Q: What does r2SCAN give for BaZrAs₂ [P6₃/mmc, no. 194]?
A: The cell volume per atom is 27 A^3/atom.

Q: What does HSE06 give for CoPdPt6Si2Ge2 [P1] (2 + 2 superlattice)?
A: The electronic density of states near the Fermi level (within about 0.4 eV) is 0.216 states/eV per atom.